formula; case; functional; remark; isotropic ⁶⁷Zn hyperfine coupling a [MHz]; axial ⁶⁷Zn hyperfine coupling b (A∥ = a + 2b) [MHz]
zincite (zinc monoxide); N at the O position neighboring N at the O position, charge +1, spin 1/2, about C1 symmetry, nucleus: Zn with 3 O at 1.92 to 1.93 Å and 1 N at 2.11 Å, 2.82 Å from the atom with the most spin; HSE06; "this charge is never the stable one; the isotropic part lacks core polarization"; 26.0; 3.08